When Be2SiGeAs4 (#82) is calculated with PBE, the volume is 19.8 Å³ per atom.